Simulation summary

[transition-state theory on optB88-vdW//r2SCAN+rVV10] a-Al2O3 with a surface OH coverage of 7.2 per nm², reaction [C2H3O2]* + MoOCl4 → Cl* + [C2H3O2]MoOCl3* at a full inhibitor layer of acetic acid (bound by AcOH + OH* → C2H3O2* + H2O; 5.4 per nm²), less one molecule per cell,, A = 1.11 nm², P = 10 Pa (remark: not checked against measurements; one patch of a glass that a learned potential made; the product can fall back, so it assumes a further step that takes 1 s; the reference layer relaxed to a lower form; the slab has a lower form; with estimated vibrations): log10 of the net rate per site in s⁻¹ at 250 °C, for this reaction in the absence of competing ones = -11.5, log10 of the net rate per site in s⁻¹ at 400 °C, for this reaction in the absence of competing ones = -11.8, log10 of the net rate per site in s⁻¹ at 550 °C, for this reaction in the absence of competing ones = -12.0
[ωB97M-V//r2SCAN+rVV10] Mo(NMe2)4 adsorbed on amorphous HfO2 with 6.7 OH per nm², intact molecule, surface coverage 0.84 nm^-2 (remark: not checked against measurements; one small patch, and a learned potential made the glass; at best metastable, as a reacted form is lower in r2SCAN+rVV10): adsorption energy, defined as E(adsorbate/surface) − E(surface) − E(free adsorbate) = -1.66 eV
[transition-state theory on ωB97M-V//r2SCAN+rVV10 with a CCSD(T) cluster correction] α-cristobalite SiO2(101) surface with 2.4 trimethylsiloxy groups/nm² and 2.4 OH/nm², etch step (*O)Si(CH3)3 + HI(g) → (*O)SiI(CH3)2 + CH4(g) (HI replacing CH3), 1.63 nm² supercell (remark: r2SCAN+rVV10 missed its lab check on barriers): log10 of the reaction rate per free site (s⁻¹) from the gas at 1 Torr and 25 °C = -23.1, log10 of the reaction rate per free site (s⁻¹) from the gas at 1 Torr and 250 °C = -12.4, log10 of the reaction rate per free site (s⁻¹) from the gas at 1 Torr and 600 °C = -6.7, log10 of the first-order rate constant in s⁻¹ for reaction of the adsorbed reactant at 25 °C = -16.1, log10 of the first-order rate constant in s⁻¹ for reaction of the adsorbed reactant at 250 °C = -4.5
[rev-vdW-DF2] reaction Mo((CH3)3CN)2(N(CH3)2)2(NH2)* → Mo((CH3)3CN)2(HN(CH3)2)(N(CH3)2)(NH)* on Mo/N-terminated β-Mo2N(001) (remark: this method puts whole depositions too far uphill): ΔE_rxn (species adsorbed separately) = 0.17 eV
[HSE06-D3(BJ)//r2SCAN+rVV10] 4H-polytype SiC, (0001) surface with bilayer steps, remaining dangling bonds terminated by H, reaction AlCl3(g) → AlCl2* + Cl* (dissociative adsorption) at two neighbouring atoms of a step's edge (bare C and bare C), 2.62 nm² supercell (remark: not checked against measurements): energy of reaction, from isolated reactants to product = -2.19 eV
[r²SCAN] Au (space group Fm-3m, #225), fully relaxed (001)[100] shear deformation: shear-induced dilatation at 7% shear strain = 0.3 %, shear-induced dilatation at 10.5% shear strain = 0.6 %
[r2SCAN+rVV10] AlMe2Cl adsorbed on fluorinated monoclinic ZrO2(001), with 7.5 bridging F per nm², intact molecule, surface coverage 0.93 nm^-2 (remark: not checked against measurements): adsorption energy referenced to half a gas-phase [AlMe2Cl]2 molecule = -1.32 eV
[optB88-vdW//rev-vdW-DF2] the reaction Ru(chd)* + O* → Ru* + cyclo[CH(O)CH2CH2CHCHCH]* on Ru(10-15), chd: 1,3-cyclohexadiene (remark: this method puts whole depositions too far uphill): ΔE_rxn (species adsorbed separately) = 1.24 eV
[HSE06 (relaxed in HSE06)] single N-for-O substitution in an amorphous oxide with cation composition In:Ga:Zn = 2:1:1, O site with Zn–O = 1.94 Å and In–O = 2.12, 2.14, 2.19 Å before defect formation (remark: a learned potential made the glass; not checked against measurements, and a related check on crystals missed; one site in one model): E_CBM - E(0/-1) = 1.22 eV, E(0/-1) - E_VBM = 1.21 eV
[ωB97M-V//ωB97X-D3(BJ)] gaseous Co(OSi(OH)3)(CO)2: singlet–triplet splitting E(S) − E(T) = 39.2 kJ/mol
[PBE0-D3(BJ)//ωB97X-D3(BJ)] gas-phase dissociative ionization e⁻ + Pd(allyl)H → Pd(allyl) + H⁺ + 2 e⁻ (remark: not checked against measurements): thermodynamic threshold energy at 0 K = 16.30 eV
[PBEsol on r2SCAN+rVV10 geometries] anatase-type TiO2 with Ti-site co-doping by 2 Al and 1 Mo per 16 formula units, stress-free P-4m2 cell, most stable atomic arrangement found, axes from the ideal anatase unit cell (a ≤ b) (remark: this method missed its lab check): ion-clamped dielectric constant in the a direction = 6.42, optical dielectric constant along the b axis = 6.42, ε∞ (E ∥ c) = 5.99
[B2GP-PLYP-D3(BJ)//ωB97X-D3(BJ)] gas-phase dissociative electron attachment e⁻ + TiCl2(OEt) → TiCl2 + OEt⁻ (remark: not checked against measurements): thermodynamic threshold energy at 0 K = 3.02 eV
[r2SCAN+rVV10] NO(ads) on clean Ni(111), intact molecule, surface coverage 1.20 nm^-2 (remark: this method missed its lab check): adsorption energy, defined as E(adsorbate/surface) − E(surface) − E(free adsorbate) = -2.55 eV
[r2SCAN + Boltzmann transport with a constant mean free path] Nb2Se (space group C2/m, #12), r2SCAN-relaxed structure, b < c < a (remark: not checked against measurements): relative resistivity change in a transverse magnetic field (orbital effect, averaged over three axes, B times mean free path of 100 T nm) = 3.8 %, relative resistivity change in a transverse magnetic field (orbital effect, averaged over three axes, B times mean free path of 1000 T nm) = 93 %, relative resistivity change from orbital motion in a longitudinal magnetic field, averaged over three axes at Bℓ = 100 T nm = 1.8 %, relative resistivity change from orbital motion in a longitudinal magnetic field, averaged over three axes at Bℓ = 1000 T nm = 42 %
[HSE06 on r2SCAN geometries] InGaZnO4 (amorphous, low density, 4.75 g/cm³), O atom (of a hydroxyl; neighbours Zn at 1.91 Å (which has 3 O), Ga at 1.95 Å (4 O); H at 0.972 Å; 0.97 Å from the defect) at interstitial H (charge +1; as a hydroxyl; nearest metals Zn at 2.4 Å, Ga at 2.5 Å, Zn at 2.7 Å, Zn at 3.3 Å and Zn at 3.3 Å) (remark: such values missed their lab check; a learned potential made the glass; includes a lasting rearrangement of the glass): ¹⁷O quadrupolar coupling constant C_Q = 7.02 MHz, quadrupolar asymmetry = 0.76
[DD-PBE0 on r2SCAN geometries] interstitial metal atom, Ni, in a-SiN:H with hydrogen concentration of 20 at.%, +1 charge state, average over supercells (remark: not checked against measurements; the glass is a bond-switching model): migration barrier over 10 Å from the lowest-energy site = 1.50 eV
[r2SCAN ΔSCF on r2SCAN+rVV10 geometries] La2O3(0001) (hexagonal, hydroxylated, 10.0 OH/nm²), C atom (in C6H16HfN2; bonded to 3 H and C; one of 2 alike) of the adsorbed product of the step O-H* + O-Hf(NEtMe)3* → (O)2Hf(NEtMe)2* + HNEtMe (earlier: Hf(NEtMe)4 binds at O-H and loses NEtMe as HNEtMe), adsorption density 0.83 nm⁻² (remark: its lab check passed, but had no case like this; one of several forms of this termination; the surface is metastable, as it has a lower form; the product may have lower forms; a little less sure, as it converged slowly): BE(C 1s) relative to E_vac of the surface prior to adsorption (single-line experimental calibration) = 288.58 eV
[HSE] diamond cubic Si (space group Fd-3m), Fe on Si's site, charge 0, spin 2, about Cs symmetry, nucleus: Si with 3 Si at 2.34 to 2.36 Å and 1 Fe at 2.44 Å, 2.44 Å from the atom with the most spin: net unpaired spin inside the atomic Voronoi polyhedron = -0.105 electrons, spin-up minus spin-down s occupation in the atom's PAW sphere = -0.007 electrons, p-orbital spin population in the atom's PAW sphere = -0.064 electrons, d-orbital spin population in the atom's PAW sphere = 0.005 electrons
[HSE] N_S defect in freestanding single-layer 2H-WS2 at +2% biaxial strain: maximum stable charge state = 0.00 e, lowest stable charge state = -1 e
[ωB97M-V without VV10//ωB97X-D3(BJ)] gaseous B(vinyl)3, name: trivinylborane: permanent electric dipole moment = 0.19 D
[PBE0-D3(BJ)//ωB97X-D3(BJ)] gas-phase dissociation GaF3(PMe3) → GaF3 + PMe3 (remark: not checked against measurements): energy required to break the bond at T = 0 K = 1.76 eV
[r2SCAN+rVV10] clean TiN(100), reaction imidazole → C3H3N2* + H* (by C-H scission, on the surface's metal atoms), surface cell area 1.16 nm² (remark: its electronic state is in doubt): dTS(C–H) of the bond cleaved in the reaction = 1.57 angstrom, lower bound for the imaginary normal-mode frequency of the first-order saddle point = 707 cm^-1, ZPE(TS) − ZPE(separated reactants) = -0.16 eV
[r2SCAN ΔSCF] amorphous oxide with a metal composition of In:Ga:Zn = 5:1:6, Zn atom (with a share of the trapped electrons; neighbours O at 1.97, 2.01 and 2.03 Å; nearest metal In at 2.56 Å; 4.76 Å from the defect) at interstitial H (charge -1; as a hydroxyl; nearest metals In at 2.2 Å, Zn at 2.4 Å, Zn at 2.5 Å, In at 2.5 Å and In at 2.9 Å) (remark: not checked against measurements; a learned potential made the glass; metals trap two of the electrons, and in HSE06 such forms are almost never as stable as charge +1; includes a lasting rearrangement of the glass; without the cell's charged background, about 0.2 eV higher per unit of positive charge): Zn 2p XPS binding energy shift vs. the mean over Zn atoms in the defect-free film = 0.10 eV
[scalar-relativistic r2SCAN] an isolated pair of neutral He and Kr atoms, lowest electronic state found, positive if the Kr end is positive: dipole moment at a separation of 0.7 Å = 2.59 D, dipole moment at a separation of 0.8 Å = 1.25 D, dipole moment at a separation of 0.9 Å = -0.55 D, dipole moment at a separation of 1 Å = -3.68 D, dipole moment at a separation of 1.1 Å = -2.69 D, dipole moment at a separation of 1.2 Å = -2.04 D
[HISS] interstitial H in amorphous In-Ga-Zn-O with an In:Ga:Zn atomic ratio of 1:1:4, electron chemical potential at the CBM, ½H2 as the reservoir (remark: a learned potential made the glass; not checked against measurements; some of its traps are shallow in r2SCAN, and may ionise in a larger cell): SD of E_form over sites (charge state -1) = 0.49 eV
[PBE0-D3(BJ)] gas-phase reaction SbCl2(NEt2) → SbCl2 + NEt2: length of the Sb-N bond to the dissociating ligand before dissociation = 1.974 angstrom, overall Wiberg-Mayer bond order between the leaving ligand and the rest of the complex = 0.96, relaxed force constant of the bond that breaks = 339 N/m, Q_Bader(L), L = leaving ligand, reactant geometry = -0.45 e, vertical bond dissociation energy, electronic energy only = 256 kJ/mol
[GGA-PBEsol] anatase TiO2 co-doped with 1 Gd on Ti and 1 F on O sites per 8 formula units, most stable of the configurations considered, cell and ions relaxed without stress, Cm (No. 8), a ≤ b along the ideal anatase axes (remark: not checked against measurements; the cell is polar, so this may be a frozen ferroelectric's response; includes local shifts around the defects): polarization estimated from nominal ionic charges = 5.6 μC/cm²
[r2SCAN+rVV10] free-standing InSe monolayer with an Pt adatom (remark: not checked against measurements): neutral defect formation energy referenced to fcc Pt = 1.81 eV
[transition-state theory on r2SCAN-D4//PBE0-D3(BJ)] gas-phase reaction PH2(tBu) + NH3 → PH(tBu)(NH2) + H2 (remark: not checked against measurements; the barrier from the reactants' complex may be much higher): log10 of the pseudo-first-order rate constant in s⁻¹ at 100 Pa of co-reactant and 200 °C = -23.7, log10 of the pseudo-first-order rate constant in s⁻¹ at 100 Pa of co-reactant and 300 °C = -19.2, log10 of the pseudo-first-order rate constant in s⁻¹ at 100 Pa of co-reactant and 400 °C = -16.0
[r2SCAN ΔSCF] rutile SnO2, calcium on the tin site (Ca(Sn)), charge -2, atom: Sn with 6 O at 1.99 to 2.09 Å, 3.2 Å from the defect (remark: such values missed their lab check, which had only other elements): binding-energy shift of the Sn 3d photoemission peak from its position in the defect-free material = -1.03 eV, initial-state Sn 3d binding-energy shift with respect to the pristine crystal = -1.05 eV, screening contribution to the Sn 3d binding-energy shift with respect to the pristine crystal = 0.02 eV
[scalar-relativistic CCSD(T)] He + Nb system (two neutral atoms in free space), lowest state identified, spin-unrestricted SCF (remark: unlike r2SCAN's): number of excess majority-spin electrons at a distance of 1.1 Å = 3